DFT results

At the HSE06 level, Ba₃HfTi₂O₉ (P3̄m1) shows a calculated E_g (direct) of 3.82 eV.